DFT results

* a-InGaZnO4 obtained at a quenching rate of 3 K ps⁻¹, O atom (bonded to 2 In, 1 Ga and 1 Zn; 3.47 Å from the defect) at interstitial H (charge +1; as a hydroxyl; nearest metals Zn at 2.5 Å, Zn at 2.6 Å, In at 2.7 Å, Zn at 2.9 Å and Zn at 3.0 Å): LAK on r²SCAN geometries (remark: such values missed their lab check; a learned potential made the glass) electric quadrupole coupling constant C_Q of the O-17 nucleus -2.15 MHz